DFT results

Crystal, Space group, Case, Method, Result, experiment
molybdenum diselenide (MoSe2), -, 2D form, PBEsol, cell parameter a 3.270 Å; average nearest-neighbour interatomic distance 2.517 Å; thickness t measured between outermost atomic centres 3.329 Å, -
stannite Cu2HgSiTe4, I-42m, -, r²SCAN, cell parameter a 6.152 Å; c 11.84 Å; theoretical density 6.416 g/cc; average nearest-neighbour interatomic distance 2.596 Å, "a = 6.095 Å (tetragonal), density = 6.551 g/cm³ (stannite, 300 K, X-ray)"